Calculated properties

## Ni2Pt in Cm
r2SCAN results
E_f: -0.02 eV atom⁻¹

## Ti4ZnC3 in P6_3/mmc
r2SCAN results
E_f: -0.83 eV atom⁻¹

## Rh2ZrIn in Fm-3m
r2SCAN results
E_f: -0.83 eV atom⁻¹

## K2CdNiCl6 in R-3m
r2SCAN+U+rVV10 results
E_f: -1.59 eV atom⁻¹

## C8H13NO6 in P2_1
r2SCAN+rVV10 results
E_f: -0.38 eV atom⁻¹

## CsKAuSb in P2_1/m
r2SCAN+rVV10 results
E_f: -0.61 eV atom⁻¹

## Mg4Pd2Ga5 in P2/m
r2SCAN results
E_f: -0.34 eV atom⁻¹

## CsKBr2F2 in I4mm
r2SCAN+rVV10 results
E_f: -1.97 eV atom⁻¹